First-principles data

Compound & Space group & Case & Functional & Result \\
\hline
rhombohedral Ti$_2$V$_2$C$_3$N & No. 166 & (11$\bar{2}$0) surface plane, 7.4 Å slab & GGA-PBEsol & density of states within about 0.2 eV of the Fermi energy 0.482 states/eV per atom \\
MgScNiCu & F-43m & (110) surface, 6.6 Å film & HSE & calculated E$_g$ 0.00 eV \\
tetragonal Sr$_2$CoO$_2$Br$_2$ & No. 139 & - & rVV10 & density of states within about 0.4 eV of the Fermi energy 0.334 states/eV per atom; degree of spin polarisation around E$_F$ -74.36 %; largest single-site spin moment (m$_{max}$) 2.099 μ_B \\
monoclinic rubidium silver chloride Rb$_2$AgCl$_7$ & No. 12 & (010) surface plane, 10.3 Å slab & HSE & electron affinity χ 6.00 eV \\